Simulation summary

According to PET-OMat-S (machine-learned potential), InAl2P2Sb (space group Imm2, No. 44) has a bulk elastic modulus of 61 GPa.
According to DFT (PBEsol), NaAgZnCdIn2S6 (space group Pm) has a bulk elastic modulus of 54 GPa.
At the DFT (PBEsol) level, Fe3Co (space group P4/nmm, No. 129) shows a bulk elastic modulus of 204 GPa.
According to PET-OMat-S (machine-learned potential), CuAg3Hf2P4 (space group Cm) has a bulk elastic modulus of 99 GPa.
According to SevenNet-l3i5 (machine-learned potential), Ti3AlO (space group Cmcm, No. 63) has a bulk elastic modulus of 136 GPa.
According to PET-OMat-S (machine-learned potential), ordered SrTe1.5Se1.5 (space group Cm, No. 8) has a bulk elastic modulus of 30 GPa.
At the DFT (r2SCAN) level, Be2C (space group Fm-3m) shows a bulk elastic modulus of 207 GPa.
According to SevenNet-l3i5 (machine-learned potential), K2NaNbO4 (space group I-4, No. 82) has a bulk elastic modulus of 37 GPa.
According to DFT (r2SCAN), MnAu2Ga (space group Fm-3m, No. 225) has a bulk elastic modulus of 118 GPa.
At the vdW-DF-C09 level, ZnCu3O4 (space group Pm-3m, No. 221) shows a bulk elastic modulus of 202 GPa.
At the DFT (PBEsol) level, Zr8Sn (space group I4/mmm, No. 139) shows a bulk elastic modulus of 103 GPa.
According to PET-MAD-S 1.6 (machine-learned potential), RuPd3Si4 (space group Pm, No. 6) has a bulk elastic modulus of 157 GPa.
At the hybrid DFT (HSE06) level, BaNi3Zn2 (space group P6/mmm, No. 191) shows a bulk elastic modulus of 85 GPa.
At the PET-MAD-S 1.6 (machine-learned potential) level, Ba4PbAt4 (space group C2/m, No. 12) shows a bulk elastic modulus of 10 GPa.
According to PET-OMat-S (machine-learned potential), CaIrFeGe2 (space group I-4m2, No. 119) has a bulk elastic modulus of 105 GPa.
According to MACE-MPA-0 (machine-learned potential), Mg4Co3IrSn4 (space group I-42m) has a bulk elastic modulus of 74 GPa.